DFT results

According to HSE06, the (110) La8PtAu2 surface (No. 12) (15.0 Å film) has an average DOS within approximately ±0.2 eV of the Fermi level of 0.939 states/eV per atom.

According to PBEsol, the (110) Ir3PtAl4 surface (No. 123) (6.2 Å film) has an average DOS within approximately ±0.2 eV of the Fermi level of 0.641 states/eV per atom.

According to r2SCAN, TaPd (No. 129) has an average DOS within approximately ±0.2 eV of the Fermi level of 0.508 states/eV per atom and a mean Fermi speed of 5.080 10⁵ m/s.

According to HSE06, the (110) V2TaNb2C5 surface (No. 12) (11.6 Å film) has an average DOS within approximately ±0.2 eV of the Fermi level of 0.283 states/eV per atom.

At the PBEsol level, Mg5Hf3 (No. 123) shows an average DOS within approximately ±0.2 eV of the Fermi level of 0.653 states/eV per atom.

According to SCAN+rVV10, the (001) HfZr2Rh3 surface (No. 71) (14.9 Å film) has an average DOS within approximately ±0.2 eV of the Fermi level of 0.462 states/eV per atom.

According to PBEsol, the (010) Ti4Ir3 surface (No. 2) (11.5 Å film) has an average DOS within approximately ±0.2 eV of the Fermi level of 0.835 states/eV per atom.

According to EV93, the (10-10) surface of ScNi2Sb (P63/mmc) (10.9 Å film) has an average DOS within approximately ±0.2 eV of the Fermi level of 0.675 states/eV per atom.

According to HSE06, a (110)-cut slab of Sr2Sn2Bi (about 9 Å thick (on the ordered crystal's own axes), with Cd for the outermost Sn) (remark: doubtful) has an average DOS within approximately ±0.2 eV of the Fermi level of 0.478 states/eV per atom.

At the optB88-vdW level, the (001) surface of HfTi5In6 (Immm) (6.3 Å film) shows an average DOS within approximately ±0.2 eV of the Fermi level of 1.419 states/eV per atom.

At the HSE06 level, ZrPdAg (No. 107) shows an average DOS within approximately ±0.2 eV of the Fermi level of 0.334 states/eV per atom and a mean Fermi speed of 5.982 10⁵ m/s.

At the LDA level, In3Ga2Te5 (I4/mmm) shows an average DOS within approximately ±0.2 eV of the Fermi level of 0.430 states/eV per atom.